DFT results

| Crystal | Symmetry | Case | Functional | Remark | Long-time d-shell moment in the paramagnet (maximum over sites) [μ_B] | max. instantaneous d moment [μ_B] |
|---|---|---|---|---|---|---|
| Fe1 O6 Sr2 Ta1 | P21/c, No. 14 | (010) slab, film thickness 11.2 Å | PBEsol+DMFT | not the ground state | 4.697 | 4.726 |
| PbMn2O6 | P-31m | V substituting for Mn, 1 in 6 | PBEsol+DMFT | not the ground state | 2.835 | 3.068 |
| Co4 Cu1 Ti1 | F-43m, No. 216 | substitutional platinum impurity at the copper site (Pt_Cu), 1 out of 4 | PBEsol+DMFT | - | 0.533 | 1.617 |
| Sr2CuO2ClBr | I4mm | - | PBEsol+DMFT | - | 0.811 | 0.922 |
| copper(II) molybdate-III | - | substitutional ruthenium impurity at the molybdenum site (Ru_Mo), 1 out of 4 | PBEsol+DMFT | not the ground state | 1.313 | 2.022 |
| Nb1 O6 Pb2 Ti1 | Fm-3m, No. 225 | substitutional aluminum impurity at the lead site (Al_Pb), 1 out of 8 | PBEsol+DMFT | - | 0.150 | 1.416 |
| B2 Co1 N2 Ni1 Y2 | P-4m2, No. 115 | neutral cobalt-on-nickel antisite (Co_Ni), periodic cell with 32 atoms | PBEsol+DMFT | - | 0.076 | 1.414 |
| Hf1 O6 V2 | C2/m, No. 12 | substitutional iron impurity at the vanadium site (Fe_V), 1 out of 6 | PBEsol+DMFT | - | 4.641 | 4.678 |
| Ru2 Si1 V1 | P4/mmm, No. 123 | substitutional chromium impurity at the vanadium site (Cr_V), 1 out of 8 | PBEsol+DMFT | - | 3.228 | 3.517 |
| Al2 Rh1 Ta1 | P4/mmm, No. 123 | - | PBEsol+DMFT | - | 0.028 | 1.109 |
| B2 Mn1 O6 Sr1 | R-3, No. 148 | neutral manganese self-interstitial (Mn_i), periodic cell with 40 atoms | PBEsol+DMFT | - | 4.774 | 4.796 |
| Co1 Ga1 Pd1 Ti1 | F-43m, No. 216 | substitutional nickel impurity at the cobalt site (Ni_Co), 1 out of 8 | PBEsol+DMFT | - | 0.764 | 1.584 |